Calculated properties

When CsAg2HfF8 (C2/m) is calculated with r2SCAN meta-GGA, the saturation magnetization is 0.052 T.
When FrAmSe4 (P4/nbm) is calculated with r2SCAN+rVV10, the saturation magnetization is 0.39 T and the spin polarization at EF is 84 %.
When Ba3Fe2GaO9 (P-3m1) is calculated with r2SCAN+U, the saturation magnetization is 0.44 T and the spin polarization at EF is 40 %.
We ran r2SCAN+U on AcCrP2O8 (P-3, No. 147) and found that its saturation magnetization is 0.24 T.
When CoCrSe4 (C2/m) is calculated with r2SCAN+rVV10, the saturation magnetization is 0.25 T and the spin polarization at EF is 3 %.
When PaCr2ZnO8 (F222, No. 22) is calculated with r2SCAN+U, the saturation magnetization is 0.23 T.
We ran r2SCAN+U on UMgTlCl6 (P-31c, No. 163) and found that its saturation magnetization is 0.12 T.
When ZnAgLa4 (P4/mmm, No. 123) is calculated with r2SCAN meta-GGA, the saturation magnetization is 0.14 T and the spin polarization at EF is -8 %.
When RhMgCa2Sr (P4/mmm, No. 123) is calculated with r2SCAN meta-GGA, the saturation magnetization is 0.046 T and the spin polarization at EF is 14 %.
When Ir3NpCa2 (R-3m, No. 166) is calculated with r2SCAN meta-GGA, the saturation magnetization is 0.28 T and the spin polarization at EF is 13 %.
When K4TlPu3O12 (I4/m) is calculated with r2SCAN+U, the saturation magnetization is 0.18 T.
When ScTiCuZn (F-43m) is calculated with r2SCAN meta-GGA, the saturation magnetization is 0.26 T and the spin polarization at EF is -4 %.
When Ti2ZnSe4 (Fd-3m, No. 227) is calculated with r2SCAN meta-GGA, the saturation magnetization is 0.15 T and the spin polarization at EF is 98 %.
When Tl3CePu2S6 (C2/m) is calculated with r2SCAN+rVV10, the saturation magnetization is 0.39 T.
We ran r2SCAN meta-GGA on RhCdTeO6 (P-31c, No. 163) and found that its saturation magnetization is 0.10 T.
We ran r2SCAN meta-GGA on YCoNi2 (R-3m) and found that its saturation magnetization is 0.41 T and its spin polarization at EF is -50 %.